DFT results

DFT (r2SCAN) run on gallium solute at the Σ7 CSL symmetric tilt boundary (321)[-111] in fcc aluminum, one Al atom replaced by solute per 1.19 nm² of GB, 1.8 Å from the boundary plane (remark: this method missed its lab check) finished: solute binding energy relative to a substitutional site in bulk Al, negative if bound = -0.18 eV
DFT (r2SCAN) run on copper at the coincidence-lattice interface of aluminum (111) with the titanium-terminated (111) face of TiN, solute at the most compressed of the Al sites, 0.90 nm² of interface per solute, matching 13:12 surface unit cells, rotated 16.1°, TiN at -1.7% and -1.7% strain (remark: not checked against measurements; an idealized interface, with no sites tried inside the TiN) finished: solute binding energy relative to a substitutional site in bulk Al, negative if bound = 0.06 eV